Computed values

r²SCAN gives Ta₄MnFe₃ [P4/mmm] an absorption of a small sphere in water (400 to 700 nm) of 9.2 μm²/μm³ and an absorption of a small sphere in water (700 to 1350 nm) of 4.2 μm²/μm³. r²SCAN predicts that RbZn₃F₉ [P6/mmm] has a permittivity at 633 nm (ε1) of -0.38 and a permittivity at 633 nm (ε2) of 1.4. r²SCAN predicts that Ca2RhAg3 [R-3m] has a volume of 20 Å³/atom. r2SCAN+rVV10 gives C₁₇H₁₈N₂O [P-1] a formation energy of -0.1 eV/atom. r²SCAN predicts that Sc2Pt5Zn [Pbam] has an electrons per atom (filled shells, Sc 3d) of 1.9, a band centre from the Fermi level (filled shells, Sc 3d) of -3.81 eV, an electrons per atom (filled shells, Pt 5d) of 9.0, a band centre from the Fermi level (filled shells, Pt 5d) of -3.97 eV, an electrons per atom (filled shells, Zn 3d) of 10 and a band centre from the Fermi level (filled shells, Zn 3d) of -7.73 eV. r²SCAN predicts that YTiSi [P4/nmm] has an electrons per atom (filled shells, Y 4d) of 2.1, a band centre from the Fermi level (filled shells, Y 4d) of -1.74 eV, an electrons per atom (filled shells, Ti 3d) of 2.9, a band centre from the Fermi level (filled shells, Ti 3d) of -1.34 eV, an electrons per atom (filled shells, Si 3p) of 3.3 and a band centre from the Fermi level (filled shells, Si 3p) of -2.32 eV. r2SCAN+rVV10 predicts that KScIn2Br6 [R-3] has an energy above hull of 30 meV/atom, a cohesive energy of 3.39 eV/atom and a density of 3.86 g/cm³. r²SCAN predicts that NiRh₄Zn₂Sn [P4/mmm] has a field gradient Vzz (Sn) of 0.59 ×10²¹ V/m² and a field gradient's asymmetry (Sn) of 0.00. r²SCAN predicts that VW₂Cr [P4/mmm] has a formation energy of 0.0 eV/atom. r²SCAN predicts that Sr₂RhIr₃Sn₄ [P-4m2] has a reflectance (450 nm) of 49 %, a reflectance (550 nm) of 55 %, a reflectance (633 nm) of 59 % and a reflectance (650 nm) of 61 %. r²SCAN predicts that LaFeAl₁₁ [C2/m] has a plasma frequency of 3.80 eV, a rms Fermi velocity of 4.94 ×10⁵ m/s, a resistivity times mean free path of 18.6 ×10⁻¹⁶ Ω m², a lowest plasma frequency of 2.93 eV, a highest plasma frequency of 4.37 eV and a resistivity times mean free path along best axis of 14.7 ×10⁻¹⁶ Ω m². r2SCAN+rVV10 predicts that Eu₂PBr [R-3m] has a bulk modulus of 38 GPa. r²SCAN gives PtZn₂Ga [C2/m] a permittivity at 633 nm (ε1) of 2.6 and a permittivity at 633 nm (ε2) of 19. r2SCAN+rVV10 predicts that C₁₂H₁₂CuN₂O₂S [P-1] has a computed band gap of 1.8 eV. r²SCAN gives SrScIn [P6₃/mmc] a states at the Fermi level per eV per atom of its element (Sr 4d) of 0.14, a states at the Fermi level per eV per atom of its element (Sc 3d) of 0.19, a states at the Fermi level per eV per atom of its element (In 5s) of 0.002 and a states at the Fermi level per eV per atom of its element (In 5p) of 0.074. r²SCAN predicts that SrCa₄Pd₂ [P2₁/m] has a mean Bader charge (Sr) of 1.14 e, a mean Bader charge (Ca) of 1.05 e and a mean Bader charge (Pd) of -2.66 e.